formula, system, functional, shortest H(adsorbate)-Ni(surface) bond length [Å], maximum adsorption-induced H–H bond length change [Å]
H2 adsorbed on bare NiAl(110), "coverage 1.08 per nm², intact", r2SCAN+rVV10, 1.60, 0.128